r²SCAN gives Ga$_{Sn}$ in a sheet of HfSn$_2$F$_8$ (1 in 8) (remark: doubtful) an electron affinity of 3.42 eV. r²SCAN+rVV10 predicts that Cd$_{Ag}$ (13-fold site) in Cu$_3$Ag$_2$ (P4/nmm, tetragonal) (1 in 16) has a substitution energy of -0.25 eV. PBEsol+DMFT predicts that Ta$_{Nb}$ in Mn$_3$Nb$_2$Ge (R$\bar{3}$m, rhombohedral) (12.5% Ta) has a largest lasting moment of a d shell in the paramagnet of 1.100 μB and a largest instantaneous moment of a d shell of 2.247 μB. r²SCAN gives v$_{Nb}^{0}$ (site 2 of 2) in WNb$_2$Se$_2$Te$_4$ (P3m1, trigonal) (36-atom cell) a density of states within about 0.4 eV of the Fermi level of 0.449 states/eV per atom.